[PET-OMat-S (machine-learned potential)] hexagonal WZrN2 in P6_3/mmc: lowest optical phonon at the zone centre (negative if imaginary) = 82.22 cm⁻¹
[MACE-MPA-0 (machine-learned potential)] Al4PN3 in P-43m: bulk modulus = 153 GPa